Q: What does a collision-limit estimate on PBE0-D3(BJ) give for the gas-phase reaction Si(OMe)3(OSiH3) → Si(OMe)3 + OSiH3 (remark: not checked against measurements)?
A: The log10 of an upper bound on the high-pressure rate constant in s⁻¹ (200 °C) is -43.4, the log10 of an upper bound on the high-pressure rate constant in s⁻¹ (300 °C) is -32.5 and the log10 of an upper bound on the high-pressure rate constant in s⁻¹ (400 °C) is -24.8.

Q: What does a collision-limit estimate on CCSD(T)//PBE0-D3(BJ) give for the gas-phase reaction Rh(EtCp)(cod) → Rh(EtCp) + cod (cod: 1,5-cyclooctadiene) (remark: not checked against measurements)?
A: The log10 of an upper bound on the high-pressure rate constant in s⁻¹ (200 °C) is -21.5, the log10 of an upper bound on the high-pressure rate constant in s⁻¹ (300 °C) is -14.0 and the log10 of an upper bound on the high-pressure rate constant in s⁻¹ (400 °C) is -8.7.

Q: What does a collision-limit estimate on PBE0-D3(BJ) give for the gas-phase reaction Sr(triaz)2 → Sr(triaz) + triaz (triaz: 1,3-diisopropyltriazenido) (remark: not checked against measurements)?
A: The log10 of an upper bound on the high-pressure rate constant in s⁻¹ (200 °C) is -21.6, the log10 of an upper bound on the high-pressure rate constant in s⁻¹ (300 °C) is -14.3 and the log10 of an upper bound on the high-pressure rate constant in s⁻¹ (400 °C) is -9.1.

Task: estimate the a collision-limit estimate on ωB97M-V//PBE0-D3(BJ) result for the gas-phase reaction Zr(NMe2)3(OH) → Zr(NMe2)3 + OH (remark: not checked against measurements).
Answer: log10 of an upper bound on the high-pressure rate constant in s⁻¹ (200 °C) -42.6, log10 of an upper bound on the high-pressure rate constant in s⁻¹ (300 °C) -32.3 and log10 of an upper bound on the high-pressure rate constant in s⁻¹ (400 °C) -25.1